Calculated properties

Within DD-PBE0, O at an interstitial site in amorphous InGaZnO4 formed by cooling at 3 K/ps (at a site where it rests at charge 0 as a peroxide ion, with O bonded to Ga at 2.06 Å, In at 2.37 Å, In at 2.44 Å, and O bonded to Ga at 1.86 Å, In at 2.44 Å) (remark: a learned potential made the glass; not checked against measurements, and a related check on crystals missed; one site in one model; includes a lasting rearrangement of the glass) is found to have a transition level below conduction band (0/-2) of 1.29 eV and a transition level above valence band (0/-2) of 2.22 eV.
O at an interstitial site in amorphous In-Ga oxide (In:Ga = 1:1 at. ratio) (site whose q = 0 relaxed structure is a peroxide, cation distances 1.93 Å (Ga) and 1.94 Å (Ga) for one O, 1.98 Å (Ga) and 2.15 Å (In) for the other) was studied in HISS (remark: a learned potential made the glass; not checked against measurements, and a related check on crystals missed; a single hole may be bound too weakly; one site in one model; includes a lasting rearrangement of the glass), where its transition level below conduction band (0/-1) equals 1.52 eV, its transition level below conduction band (-1/-2) equals 1.99 eV, its transition level above valence band (0/-1) equals 2.27 eV and its transition level above valence band (-1/-2) equals 1.80 eV.